ZrAl$_2$O$_5$ (#63); DFT (r2SCAN); formation energy: -3.4 eV per atom
Al$_2$AgO$_4$ (#10); DFT (r2SCAN); formation energy: -2.3 eV per atom
Nb$_4$SeS (#99); DFT (r2SCAN); formation energy: -0.7 eV per atom
Rh3Sn2B (P6/mmm); DFT (PBEsol); formation energy: -0.5 eV per atom
NiCo3Sn6Te6 (P1); DFT (r2SCAN); formation energy: -0.2 eV per atom
Mn2FeN3 (C2/c); DFT (r2SCAN); formation energy: -0.4 eV per atom
Pd$_3$Ni$_3$Mo$_2$W (#57); DFT (r2SCAN); formation energy: 0.0 eV per atom
Ag2Hg2PdF18 (P-3); HSEsol; formation energy: -1.0 eV per atom
UAgCsSe$_3$ (#63); r2SCAN+rVV10; formation energy: -1.3 eV per atom
Na2CaMn2GeV2O12 (I41/acd); DFT (r2SCAN); formation energy: -2.4 eV per atom
Ti3N2Cl2 (R-3m); DFT (r2SCAN); formation energy: -1.8 eV per atom
Rh$_8$H$_7$ (#225); DFT (PBEsol); formation energy: 0.0 eV per atom
ThCuLaBaS$_5$ (#69); DFT (r2SCAN); formation energy: -2.1 eV per atom
CdZn3O4 (Pmn21); r2SCAN+rVV10; formation energy: -1.5 eV per atom
Sn$_2$Ti$_6$O (#139); DFT (r2SCAN); formation energy: -0.9 eV per atom
Y$_3$O$_2$ (#164); DFT (r2SCAN); formation energy: -2.5 eV per atom